| Formula | Space group | Case | Method | Share of the heat-carrying phonons' scattering that is by four-phonon collisions at 300 K by the Boltzmann equation in r2SCAN [%] | Free path beyond which half of the heat is carried at 300 K by the Boltzmann equation in r2SCAN [nm] |
|---|---|---|---|---|---|
| MnV2O5 | Cmcm | temperature: 300 | r²SCAN | 23.1 | 10.7 |
| La2SnO | Cmcm | temperature: 300 | r²SCAN | 10.0 | 23.1 |